Calculated properties

| Compound | Symmetry | Functional | Electronic DOS in a window of about ±0.2 eV centered on the Fermi energy [states/eV per atom] |
|---|---|---|---|
| tetragonal CaTi<sub>2</sub>Ir<sub>3</sub> | P4/mmm | LDA+SOC | 0.584 |